h-BN (P63/mmc), Si on B's site next to a vacancy of N, at the measured lattice, charge +1, spin 1/2, about C2 symmetry, nucleus: B with 2 N at 1.41 to 1.42 Å, with the most spin, mean of 2 alike; DD-PBE0 on HSE06 geometries; isotropic component of the boron-11 hyperfine interaction 183 MHz; dipolar hyperfine coupling T of ¹¹B (A∥ = a_iso + 2T) 18.9 MHz; site spin magnetisation (Voronoi-cell integration) 0.303 electrons